{"compound": "AlN(0001) with 75% of the surface Al atoms terminated by OH and 25% by H2O, after adsorption of 6.0 HCl/nm²", "system": "removal of one surface atom as AlCl3(g), lateral cell area of 1.00 nm²", "method": "HSE06//r2SCAN+rVV10", "remark": "not checked against measurements; a rebuilt layer, which a real surface needn't reach; an upper bound; the polar slab has an unscreened field; the starting surface has a lower form", "removal energy (at the easiest site found, with any ligands taken from the surface) [eV]": 2.43}